Computed values

Crystal	Space group	Case	Functional	Result	measured
Fe2Co3Ag3	P4mm	-	DFT-PBEsol	magnetic moment 1.28 μ_B/atom	-
molybdenum	-	-	DFT (r2SCAN)	K0 272 GPa	bulk modulus 272.5 GPa (298 K, isothermal)
ordered Hg0.125Zn0.875Te	Pm	biaxially strained by -1.5% in the (010) plane	DFT (r2SCAN)	first-shell Zn bond distance (max.) 2.663 Å; lattice strain Δd/d0 of the (010) planes 1.140 %	-
ordered In0.5Ga0.5As	P3m1	-	DFT-PBE	K0 53 GPa	-